According to r2SCAN+D4, Ta3Se2 (space group I4/mmm) has a bulk modulus B0 of 73 GPa. At the RPBE level, the (110) surface of Li3Rh4AgCd4Sn4 (space group P-43m) shows a RPBE-calculated hydrogen adsorption energy ΔE_H* of -0.19 eV.